half-Heusler SnPtHf by HSE06, corrected for spin-orbit coupling → calculated band gap Eg 1.1 eV
MgCu2-type cerium dialuminide by r²SCAN+rVV10 → net spin moment 0.4 μB/atom